With r2SCAN meta-GGA, we obtain for YFeF6 (Fm-3m) a largest atomic spin magnetic moment of 4.208 Bohr magnetons.
Calculations on a (100) slab of orthorhombic MnZn2N3 (Cmc21, #36) (9.4 Å thick) with HSE03 (remark: not the ground state) yield a largest atomic spin magnetic moment of 1.920 Bohr magnetons.
With HSE06 hybrid DFT, we obtain for orthorhombic CoPt5 (Amm2, #38) a largest atomic spin magnetic moment of 2.496 Bohr magnetons.
Calculations on hexagonal BeY3CrS7 (P63, #173) with DFT (PBEsol) (remark: not the ground state) yield a largest atomic spin magnetic moment of 2.667 Bohr magnetons.
With HSE06 hybrid DFT, we obtain for a (11-20) slab of rhombohedral NaCrSe2 (R3m, #160) (7.4 Å thick) a largest atomic spin magnetic moment of 3.249 Bohr magnetons.
With DFT (PBEsol), we obtain for Ba3IrO6 (C2/m) a largest atomic spin magnetic moment of 1.489 Bohr magnetons.
With DFT (PBEsol), we obtain for a (010) slab of double perovskite Ca2NiWO6 (11.0 Å thick) a largest atomic spin magnetic moment of 1.535 Bohr magnetons.
With r2SCAN meta-GGA, we obtain for an ultrathin sheet of VMn3Te8 (remark: doubtful: the moment doesn't fit the electron count, so bands are partly filled on this k-mesh) a largest atomic spin magnetic moment of 3.642 Bohr magnetons.
With r2SCAN meta-GGA, we obtain for a Li-on-Mg substitution (site 1 of 2) in rhombohedral Mg2CoWO6 (R3, #146) (1 out of 8) (remark: doubtful: the run may have ended in a false, metastable or unconverged electronic or spin state) a largest atomic spin magnetic moment of 2.790 Bohr magnetons.
Calculations on the (110) surface of FrRbMnF6 (F-43m) (12.5 Å film) with r2SCAN meta-GGA yield a largest atomic spin magnetic moment of 2.572 Bohr magnetons.
With mBEEF, we obtain for tetragonal MnSe (I-4m2, #119) a largest atomic spin magnetic moment of 4.392 Bohr magnetons.
Calculations on a neutral Ni-on-Te antisite defect in rhombohedral CuNi2TeO6 (R3, #146) (simulation box of 40 atoms) with r2SCAN+rVV10 (remark: doubtful) yield a largest atomic spin magnetic moment of 1.685 Bohr magnetons.
Calculations on orthorhombic Rb2RhCo2S4 (Fmmm, #69) with r2SCAN meta-GGA yield a largest atomic spin magnetic moment of 1.187 Bohr magnetons.
With OFR2, we obtain for cubic Be26AsTe27 (F-43m, #216) (remark: doubtful) a largest atomic spin magnetic moment of 0.102 Bohr magnetons.
With r2SCAN+D3(BJ)-ATM, we obtain for tetragonal VNbO4 (I41/a, #88) a largest atomic spin magnetic moment of 1.591 Bohr magnetons.
With HSE06 hybrid DFT, we obtain for monoclinic KNaRu2O6 (C2/c, #15) (remark: not the ground state) a largest atomic spin magnetic moment of 0.495 Bohr magnetons.
With r2SCAN+rVV10, we obtain for a Ru-on-Ge substitution in post-perovskite MgGeO3 (Cmcm, #63) (1 out of 6) (remark: doubtful: differences from other cells or methods may come from unequal k-meshes, smearings or other settings) a largest atomic spin magnetic moment of 1.240 Bohr magnetons.
With r2SCAN meta-GGA, we obtain for monoclinic Na2CuF4 (P21/c, #14) a largest atomic spin magnetic moment of 0.758 Bohr magnetons.
Calculations on a (100) slab of tetragonal Y2MnAsO8 (I-4m2, #119) (7.1 Å thick) with optPBE-vdW yield a largest atomic spin magnetic moment of 1.551 Bohr magnetons.
With HSE06 hybrid DFT, we obtain for a Sb-on-O substitution in sinoite (Si2N2O) (25% Sb-doped) (remark: doubtful) a largest atomic spin magnetic moment of 0.324 Bohr magnetons.
With HISS, we obtain for the (11-20) surface of Co2BiO6 (P-31m) (4.9 Å film) a largest atomic spin magnetic moment of 1.115 Bohr magnetons.
Calculations on hexagonal CsVCl3 (P63/mmc, #194) with HSEsol (remark: not the ground state) yield a largest atomic spin magnetic moment of 2.638 Bohr magnetons. As measured, CsVCl3 (P63/mmc) has an ordered moment of 1.9 μB (CsNiCl3 type, single crystal, for V, extrapolated to 0 K).
Calculations on a (101) slab of tetragonal BaSr2Fe2O6 (I4/mmm, #139) (11.3 Å thick) with HSE06 hybrid DFT (remark: not the ground state) yield a largest atomic spin magnetic moment of 3.995 Bohr magnetons.
With r2SCAN meta-GGA, we obtain for a (110) slab of zircon-type PrCrO4 (5.1 Å thick) a largest atomic spin magnetic moment of 1.927 Bohr magnetons.